We ran HSE06 hybrid DFT on CdBe3Te4 (cadmium beryllium telluride) (I-42m) and found that its computed smallest direct gap is 2.78 eV.

When Mg3Ru(SO4)4 (Cmcm) is calculated with HSE06 hybrid DFT, the computed energy band gap is 3.72 eV.

When V2Bi (I4/mmm) is calculated with r2SCAN meta-GGA, the cell volume per atom is 20.7 Å³ per atom.

We ran r2SCAN meta-GGA on a (11-23)-oriented surface of intermetallic Ca2Pd3Ag14 (R-3m) and found that its surface energy γ is 1.03 J m⁻².